ordered In₀.₅Ga₀.₅As (Cmmm)
functional: PET-OMat-S+D3(BJ) (machine-learned potential)
ΔE_mix vs. P42/mnm InAs and P42/mnm GaAs: 10.90 meV atom⁻¹